Calculated properties

Formula & Symmetry & System & Functional & Remark & Result & observed \\
\hline
chalcostibite CuSbS2 & Pnma & Ru substituting for Cu, 1 in 8 & r2SCAN+rVV10 & - & net spin moment of the cell 1 μB; largest spin moment on one atom 0.617 μB & - \\
cubic VCo2Ga(110) surface & Fm-3m, #225 & d_slab = 8.0 Å & r2SCAN meta-GGA & doubtful & work function 4.7 eV & - \\
rhombohedral YSc2Pd4In & R-3m, #166 & neutral antisite Sc on the Y sublattice, supercell size: 32 atoms, reference: pure elements & DFT-LDA & doubtful: it includes the strain energy of another functional's geometry & formation energy 0.0 eV & - \\
triclinic CsGaCl3(010) surface & P-1, #2 & d_slab = 6.6 Å & PBEsol+D3(BJ) & doubtful: it includes the strain energy of another functional's geometry & surface energy 0.2 J/m² & - \\
triclinic Sc5SeS5(010) surface & P-1, #2 & d_slab = 10.9 Å & r2SCAN+SOC & - & density of states within about 0.2 eV of the Fermi level 0.379 states/eV per atom & - \\
orthorhombic BaTiO3 & C222_1, #20 & Li incorporated on the Ti sublattice (site 1 of 2), on 1 of 6 sublattice sites & HSE06 hybrid DFT & - & calculated widest gap near the Fermi level 2.528 eV; calculated gap between filled and empty levels 0.000 eV; net spin moment of the cell 3 μB; largest spin moment on one atom 0.424 μB & undoped BaTiO3 (perovskite): band gap 3.4 eV (thermal gap (electron-hole ionisation enthalpy), extrapolated to 0 K) \\
UOSe & P4/nmm & neutral Li interstitial, 24-atom cell, from the pure elements & r2SCAN meta-GGA & doubtful: it includes the strain energy of another functional's geometry & formation energy -4.5 eV & - \\
tetragonal YRh2Ga2(100) surface & P4/nmm, #129 & d_slab = 6.3 Å & r2SCAN meta-GGA & - & surface energy 1.5 J/m² & - \\